First-principles data

1. InGaZnO4 in a low-density amorphous state at 4.75 g/cm³, Zn atom (bonded to 3 O; to 4 O without the defect; 2.59 Å from the defect) at an O vacancy holding two H (charge +2; as one H on metal and a hydroxyl; the missing O was bonded to 1 In, 1 Ga and 1 Zn; nearest metals Ga at 1.8 Å, In at 2.1 Å, Zn at 2.6 Å, Ga at 3.1 Å and Zn at 3.8 Å): r²SCAN (remark: such values missed their lab check; a learned potential made the glass) ⁶⁷Zn NQCC (C_Q) 54.5 MHz, quadrupolar asymmetry 0.24